Calculated properties

Crystal; Symmetry; System; lab value; Method; Remark; Result
rhombohedral Mg₃V₂O₈ (magnesium orthovanadate); R-3m; -; Mg3V2O8 (Cmce): optical gap = 3.85 eV (fundamental absorption boundary, optical absorption); hybrid DFT (HSE06); -; calculated lowest direct bandgap 4.908 eV
trigonal Pt₃Ti₂S₄Se₆; P3m1; at 8 GPa; -; mBEEF; -; near-Fermi-level density of states (DOS, window half-width ≈ 0.4 eV) 0.318 states/eV per atom
HfZrVTe6; Cm; spins alternating (001) planes; -; HSE06+D3(BJ); -; calculated energy band gap 0.00 eV
tetragonal CuPdPtFe; I-4m2; -; -; DFT (PBEsol); -; formation enthalpy -0.16 eV/atom
rhombohedral AlPdSr₂; R3m; -; -; N12; -; "near-Fermi-level density of states (DOS, window half-width ≈ 0.2 eV) 0.810 states/eV per atom; Fermi velocity averaged over the Fermi surface 4.158 10⁵ m/s"
trigonal Al₂B₂P₃N; P3m1; -; -; OFR2; -; formation enthalpy -0.53 eV/atom
trigonal AlInAs₂; P3m1; (11-20) plane strained biaxially by -3%, remaining dimensions unchanged; -; GW (G0W0 from r2SCAN); -; calculated energy band gap 1.69 eV
RhCo; C2/m; -; -; WC; -; net magnetization 0.83 μB per atom
CuPt; Pmma; -; -; DFT (PBEsol); doubtful; Fermi velocity averaged over the Fermi surface 3.177 10⁵ m/s
trigonal Ge₂Ga₂S₅; P-3m1; (0001) plane strained biaxially by -1.2%; -; DFT (LDA); -; calculated energy band gap 0.00 eV
CuV2O6; P-1; -2.4% biaxial strain in the (001) plane; -; PBEsol+U; -; net magnetization 0.11 μB per atom
hexagonal AuCaAs; P-6m2; ε_[1-100] = +1.2%, uniaxial; -; hybrid DFT (HSE06); -; "near-Fermi-level density of states (DOS, window half-width ≈ 0.2 eV) 0.171 states/eV per atom; Fermi velocity averaged over the Fermi surface 5.606 10⁵ m/s"
hexagonal PdPt₂La₃Mg₃; P-62m; (0001) plane strained biaxially by +0.5%; -; SCAN; -; near-Fermi-level density of states (DOS, window half-width ≈ 0.2 eV) 0.734 states/eV per atom
monoclinic Ga₄Sc₅; C2/m; -; -; DFT (LDA); -; calculated energy band gap 0.00 eV
trigonal PdBaPO₆; P312; -; -; BLYP; doubtful: the average over energy may be far from the value at the Fermi level itself, and can even change the other way; near-Fermi-level density of states (DOS, window half-width ≈ 0.2 eV) 0.595 states/eV per atom
tetragonal RbMnCl₃ (rubidium manganese trichloride); P4/mbm; parallel spins; -; PBEsol+U; -; net magnetization 1.00 μB per atom
orthorhombic AlCu₆Ti; Pmm2; -; -; r2SCAN-L; -; calculated energy band gap 0.00 eV
tetragonal Fe₅Pt₄Mn; P4/m; -; -; v2-sregTM; -; "near-Fermi-level density of states (DOS, window half-width ≈ 0.2 eV) 0.612 states/eV per atom; spin polarisation in the vicinity of the Fermi level -34.77 %; maximum site-projected spin moment 3.440 μ_B"
orthorhombic Cu₃AgPd₂; Fddd; -; -; BEEF-vdW; -; "near-Fermi-level density of states (DOS, window half-width ≈ 0.4 eV) 0.364 states/eV per atom; ΔE relative to I4/mmm 27.17 meV per atom"
tetragonal SnCuSb₂; I-42d; -; -; hybrid DFT (HSE06); -; near-Fermi-level density of states (DOS, window half-width ≈ 0.2 eV) 0.453 states/eV per atom
orthorhombic Al₇CoTa₂Ti₂; Imm2; -; -; DFT (PBEsol); -; mean atomic volume 15.1 Å³/atom
Ta3Ag; Pm-3n; -; -; WC; -; near-Fermi-level density of states (DOS, window half-width ≈ 0.2 eV) 1.498 states/eV per atom
monoclinic Sn₂TaS₄Se₂; C2/m; -; -; rev-vdW-DF2; -; formation enthalpy -0.61 eV/atom
RbPrSe2; R-3m; +2.4% biaxial strain in the (10-10) plane; -; DFT (PBEsol); -; net magnetization 0.50 μB per atom